Calculated properties

| crystal | symmetry | theory | net magnetization [μB per atom] |
|---|---|---|---|
| Zr3Ta2N6 | R-3m, #166 | r2SCAN | 0.0 |
| Ti2V2C3 | C2/m, #12 | r2SCAN | 0.0 |
| Zr20Sb12N3Te | P-31m, #162 | r2SCAN | 0.0 |
| Mg3In4N6 | P-3m1, #164 | r2SCAN | 0.0 |
| Ni3HgN | Pm-3m, #221 | r2SCAN | 0.0 |
| LiIr2Te4 | R-3m, #166 | r²SCAN+rVV10 | 0.0 |
| LiPtPb | F-43m, #216 | r²SCAN+rVV10 | 0.0 |
| SiO2 (silicon(IV) oxide) | R-3c, #167 | r2SCAN | 0.0 |
| BaMg9Pt2 | I4_1/amd, #141 | r2SCAN | 0.0 |
| Zr2Ir3AlGe | R3m | PBEsol | 0.0 |
| Sr7Mg5Si8O28 | Cm, #8 | MS2 | 0.0 |
| (CO2)(SO2F2) | Cmm2 | r²SCAN+rVV10 | 0.0 |
| CdZnTe2 | P-4m2, #115 | HSEsol | 0.0 |
| Sc2(SeO3)3 (scandium(III) selenite) | P6_3/m, #176 | r²SCAN+rVV10 | 0.0 |
| InAlSeS | Ima2, #46 | r2SCAN | 0.0 |
| Ti2IrO6 | P4_2/mnm, #136 | r2SCAN | 0.1 |